Simulation summary

Within HSE06, MnFeAgAl3 in I4/mmm (remark: doubtful) is found to have an excess enthalpy over a mechanical mixture of P4/mmm Fe2AgAl3 and P4/mmm Mn2AgAl3 of -52.28 meV per atom.